Calculated properties

Task: estimate the rev-vdW-DF2//r²SCAN+rVV10 result for the reaction HfCl4 → HfCl4* (between the inhibitors) at a full inhibitor layer of pinacolborane (bound by HBpin + H* → BC6H12O2* + H2; 3.3 per nm²), less one molecule per cell, on non-crystalline HfO2 with 6.7 surface OH groups per square nanometer (A = 1.19 nm² per cell) (remark: not checked against measurements; one patch of a glass that a learned potential made).
Answer: reaction energy to the adsorbed products, relative to the separated reactants -1.43 eV

Q: What does transition-state theory on optB88-vdW//r²SCAN+rVV10 give for the reaction O-H* + MoF6 → O-MoF5* + HF on GaN(0001) with every outermost Ga atom capped, 75% by OH and 25% by H2O (at a gas pressure of 10 Pa, in a 1.05 nm² simulation cell) (remark: not checked against measurements; the polar slab has an unscreened field; the slab has a lower form)?
A: The Arrhenius activation energy for desorption of the gaseous product at 250 °C is 0.86 eV and the log10 k_des (k_des in s⁻¹) for the gaseous product at 250 °C is 8.8.

Task: estimate the HSE06-D3(BJ)//r²SCAN+rVV10 result for the reaction [C2H4S2]H* + Ru(EtCp)2 → [C2H4S2]Ru(EtCp)* + EtCpH (Ru(EtCp)2 = bis(ethylcyclopentadienyl)ruthenium) at a full inhibitor layer of 1,2-ethanedithiol (bound by ethanedithiol + NH2* → C2H5S2* + NH3; 3.4 per nm²) on non-crystalline Si3N4 with 4.3 surface NH2 and 4.3 surface NH per square nanometer (A = 1.16 nm² per cell) (remark: not checked against measurements; its edge-sharing tetrahedra may be unusually reactive; one patch of a glass that a learned potential made; the reference layer relaxed to a lower form; the slab has a lower form).
Answer: ΔE‡ relative to the separated reactants 1.06 eV, reaction energy to the adsorbed products, relative to the separated reactants 0.01 eV and overall energy change of reaction from isolated reactants to isolated products 0.47 eV

Q: What does transition-state theory on rev-vdW-DF2//r²SCAN+rVV10 give for the reaction Ru(chd)(CO)3 → Ru(chd)(CO)2* + CO* (Ru(chd)(CO)3 = tricarbonyl(1,3-cyclohexadiene)ruthenium) at a full inhibitor layer of acetylacetone (enol) (bound by Hacac → C5H7O2* + ½ H2; 2.7 per nm²) on bare Cu(111) (1.48 nm² cell, gas at 10 Pa) (remark: not checked against measurements; an unconfirmed saddle; the inhibitors move aside, over an unknown barrier; with estimated vibrations)?
A: The Arrhenius activation energy of the surface reaction starting from the adsorbed state at 250 °C is 0.97 eV, the log10 of the first-order rate constant for reaction of the adsorbed species, in s⁻¹, at 250 °C is 3.2, the log10 of the rate constant of the reverse reaction in s⁻¹ at 250 °C is -1.8 and the log10 of the reaction probability at 250 °C is -14.5.

Q: What does transition-state theory on rev-vdW-DF2//r²SCAN+rVV10 give for the reaction O-H* + HfCl4 → O-HfCl3* + HCl at a full inhibitor layer of (dimethylamino)trimethylsilane (bound by SiMe3(NMe2) + H* → SiC3H9* + C2H7N; 2.5 per nm²), less one molecule per cell, on alpha-cristobalite SiO2(101) with 4.9 surface hydroxyls per nm² present as single silanols (at a gas pressure of 10 Pa, in a 1.63 nm² simulation cell) (remark: not checked against measurements; from a constrained structure, not a true saddle; with estimated vibrations)?
A: The log10 of the net rate per site in s⁻¹ at 150 °C, for this reaction in the absence of competing ones is 2.8, the log10 of the net rate per site in s⁻¹ at 250 °C, for this reaction in the absence of competing ones is 2.1 and the log10 of the net rate per site in s⁻¹ at 350 °C, for this reaction in the absence of competing ones is 1.6.

Q: What does optB88-vdW//r²SCAN+rVV10 give for the reaction Ru(EtCp)2 → Ru(EtCp)* + EtCp* (Ru(EtCp)2 = bis(ethylcyclopentadienyl)ruthenium) on hydroxylated hexagonal La2O3(0001), with 10.0 OH per nm² (1.20 nm² cell) (remark: r2SCAN+rVV10 missed its lab check on barriers; crowded by its periodic images; the saddle covers only part of the step; the slab has a lower form; the surface has many forms, and lower ones may exist)?
A: The barrier height measured from the adsorbed state is 2.73 eV and the ΔE‡ relative to the separated reactants is 1.63 eV.

Q: What does transition-state theory on r²SCAN+rVV10 give for the reaction HfCp(NMe2)3 → C11H22HfN3* + H* (by C-H scission; HfCp(NMe2)3 = (cyclopentadienyl)tris(dimethylamido)hafnium) at a full inhibitor layer of butyltrihydroxysilane (bound by Si(nBu)(OH)3 → SiC4H11O3* + ½ H2; 5.4 per nm²) on W (110), bare (at a gas pressure of 10 Pa, in a 1.48 nm² simulation cell) (remark: not checked against measurements; a surface atom is drawn up, over an unknown barrier; from a constrained structure, not a true saddle; its electronic state is in doubt; the final products' energy is unknown; with estimated vibrations)?
A: The log10 of the net rate per site in s⁻¹ at 150 °C, for this reaction in the absence of competing ones is -117.3, the log10 of the net rate per site in s⁻¹ at 250 °C, for this reaction in the absence of competing ones is -96.2 and the log10 of the net rate per site in s⁻¹ at 350 °C, for this reaction in the absence of competing ones is -81.9.

Task: estimate the transition-state theory on r²SCAN+rVV10 result for the reaction Ru(cymene)(chd) → Ru(cymene)* + chd* (Ru(cymene)(chd) = (1,3-cyclohexadiene)(p-cymene)ruthenium) at a full inhibitor layer of aniline (bound by aniline → C6H6N* + ½ H2; 4.5 per nm²), less one molecule per cell, on clean TiN(100) (at a gas pressure of 10 Pa, in a 1.78 nm² simulation cell) (remark: not checked against measurements; a structure isn't fully relaxed; from a constrained structure, not a true saddle; its electronic state is in doubt; the final products' energy is unknown; the inhibitors move aside, over an unknown barrier; with estimated vibrations).
Answer: log10 of the net rate per site in s⁻¹ at 150 °C, for this reaction in the absence of competing ones -58.9, log10 of the net rate per site in s⁻¹ at 250 °C, for this reaction in the absence of competing ones -48.1 and log10 of the net rate per site in s⁻¹ at 350 °C, for this reaction in the absence of competing ones -40.8

Q: What does r²SCAN+rVV10 give for the reaction GeCl4 → GeCl3* + Cl* (opening one of the surface's Si-Ge bonds) on 2×1 reconstruction of the Si0.5Ge0.5 (100) surface terminated with one chlorine per dimerized atom (A = 1.22 nm² per cell) (remark: this method missed its lab check on barriers; a lower path may exist; one random arrangement of the alloy)?
A: The barrier height measured from the adsorbed state is 2.88 eV and the ΔE‡ relative to the separated reactants is 2.58 eV.

Task: estimate the r²SCAN+rVV10 result for the reaction Ru(tmm)(CO)3 → Ru(tmm)(CO)2* + CO* (Ru(tmm)(CO)3 = tricarbonyl(trimethylenemethane)ruthenium) at a full inhibitor layer of (tert-butyl)(dimethylamino)dimethylsilane (bound by SiMe2(tBu)(NMe2) → SiC8H20N* + ½ H2; 1.9 per nm²), less one molecule per cell, on bare Ru(0001) (1.57 nm² cell) (remark: an unconfirmed saddle).
Answer: shorter of the two Ru-C distances involved in the reaction at the transition state 2.33 Å, longer reacting Ru-C distance at the transition state 2.54 Å and reacting Ru–Ru distance in the transition state 2.81 Å

Task: estimate the r²SCAN+rVV10 result for the reaction O-H* + MoCl5 → O-MoCl4* + HCl at a full inhibitor layer of phenylphosphonic acid (bound by PhPO3H2 + OH* → PC6H6O3* + H2O; 3.6 per nm²) on amorphous Al2O3 with 7.2 OH per nm² (1.11 nm² cell) (remark: not checked against measurements; a higher saddle may lie on the way; one patch of a glass that a learned potential made; the slab has a lower form).
Answer: ΔE‡ relative to the separated reactants 2.74 eV, barrier height measured from the adsorbed state 3.70 eV and change in transition-state energy on inhibition, inhibited minus uninhibited, most favourable site on each surface 4.06 eV

Q: What does r²SCAN+rVV10 give for the reaction Hf(NMe2)4 → C8H23HfN4* + H* (by C-H scission; Hf(NMe2)4 = tetrakis(dimethylamido)hafnium) at a full inhibitor layer of butanethiol (bound by BuSH → C4H9S* + H*; 4.4 per nm²) on bare NiSi(010), in the setting Pnma, whose b is the shortest axis (1.13 nm² cell) (remark: the slab has a lower form)?
A: The Bader charge of the reacting Si atom at the transition state is 1.09 e, the Bader charge of the reacting C atom at the transition state is 0.49 e and the Bader charge of the reacting H atom at the transition state is -0.16 e.

Q: What does optB88-vdW//r²SCAN+rVV10 give for the reaction O-H* + Zr(NMe2)4 → O-Zr(NMe2)3* + HNMe2 (Zr(NMe2)4 = tetrakis(dimethylamido)zirconium) at a full inhibitor layer of butanethiol (bound by BuSH + OH* → C4H9S* + H2O; 3.0 per nm²), less one molecule per cell, on hydroxylated monoclinic ZrO2(-111) facet bearing 4.5 bridging OH groups per square nanometer (A = 1.33 nm² per cell) (remark: not checked against measurements; an unconfirmed saddle; other bonds change too)?
A: The ΔE‡ relative to the separated reactants is -1.27 eV, the barrier height measured from the adsorbed state is 0.35 eV and the change in transition-state energy on inhibition, inhibited minus uninhibited, most favourable site on each surface is 1.07 eV.

Task: estimate the r²SCAN+rVV10 result for the reaction MoO2Cl2 → MoOCl2* + O* at a full inhibitor layer of pyridine (bound by pyridine → C5H4N* + ½ H2; 4.6 per nm²) on Mo (110), bare (A = 1.54 nm² per cell) (remark: not checked against measurements; other bonds change too; the inhibitors move aside, over an unknown barrier; the top may be a constrained point on the way into the layer; the top may be too high).
Answer: ΔE‡ relative to the separated reactants -0.90 eV and change in transition-state energy on inhibition, inhibited minus uninhibited, most favourable site on each surface 4.26 eV

Q: What does transition-state theory on optB88-vdW//r²SCAN+rVV10 give for H2 adsorbed on amorphous Ta2O5 with 4.7 OH per nm², carrying the product of O-H* + Ru(dmpd)2 → O-Ru(dmpd)* + Hdmpd (1.27 nm² cell) (remark: not checked against measurements; one patch of a glass that a learned potential made; the precursor's own reaction is doubtful; the reference surface relaxed to a lower form; the slab has a lower form)?
A: The common logarithm of k_des in s⁻¹ for the molecularly adsorbed species leaving intact at 150 °C is 12.7.

Task: estimate the rev-vdW-DF2//r²SCAN+rVV10 result for the reaction Ru(dmpd)* + H2 → RuH(dmpd)* + H* (with that H on an atom that held the fragment) on Cu2O(100) with 5.6 bridging OH per nm² (a model of copper's native oxide), carrying the product of O-H* + Ru(dmpd)2 → O-Ru(dmpd)* + Hdmpd (A = 1.43 nm² per cell) (remark: not checked against measurements; a higher saddle may lie on the way; an unconfirmed saddle; the precursor's own reaction is doubtful; the reference surface relaxed to a lower form).
Answer: ΔE‡ relative to the separated reactants 0.76 eV

Q: What does transition-state theory on r²SCAN+rVV10 give for the reaction O-H* + Ru(EtCp)2 → O-Ru(EtCp)* + EtCpH (Ru(EtCp)2 = bis(ethylcyclopentadienyl)ruthenium) at a full inhibitor layer of aniline (bound by aniline + OH* → C6H6N* + H2O; 3.8 per nm²), less one molecule per cell, on model ruthenium native oxide, disordered RuO2 on Ru(0001), OH density 3.8 per nm² (at a gas pressure of 10 Pa, in a 1.57 nm² simulation cell) (remark: not checked against measurements; its electronic state is in doubt; one patch of a glass that a learned potential made; with estimated vibrations)?
A: The log10 of the net rate per site in s⁻¹ at 150 °C, for this reaction in the absence of competing ones is -15.0, the log10 of the net rate per site in s⁻¹ at 250 °C, for this reaction in the absence of competing ones is -12.3 and the log10 of the net rate per site in s⁻¹ at 350 °C, for this reaction in the absence of competing ones is -10.6.